H4PbNCl3 in R3, +3.38% [1-100]/[0001] shear strain; r2SCAN+SOC; strain energy per atom 0.707 meV atom⁻¹; shear stress 0.338 GPa
Hf3SnO8 in I-42m, +3.6% biaxial strain parallel to (001); DFT (r2SCAN); strain energy per atom 46.77 meV atom⁻¹; mean in-plane normal stress in the tension-positive convention 17.61 GPa
Zr4Mo4Al3Ga in Amm2, -2.4% biaxial strain parallel to (001); hybrid DFT (HSE06) (remark: doubtful); strain energy per atom 20.43 meV atom⁻¹
InAl2N3 in P3m1, +0.75% biaxial strain parallel to (10-10); DFT (r2SCAN); strain energy per atom 1.524 meV atom⁻¹; mean in-plane normal stress in the tension-positive convention 2.684 GPa
Al3P2As in Imm2, +0.8% biaxial strain in the (001) plane; PET-OMAD-S (machine-learned potential); strain energy per atom 0.921 meV atom⁻¹; mean in-plane normal stress in the tension-positive convention 0.864 GPa
Ru2Al3 in I4/mmm, +2% [100] uniaxial strain; PET-OMat-S (machine-learned potential); strain energy per atom 3.472 meV atom⁻¹; uniaxial stress (tension positive) 4.056 GPa
CaS3 in Aea2, -1.5% biaxial strain parallel to (001); r2SCAN+D3(BJ)-ATM; strain energy per atom 2.333 meV atom⁻¹; mean in-plane normal stress in the tension-positive convention -1.135 GPa
In7N2P4As in R3m, -0.75% [11-20] uniaxial strain; HISS; strain energy per atom 0.203 meV atom⁻¹; uniaxial stress (tension positive) -0.772 GPa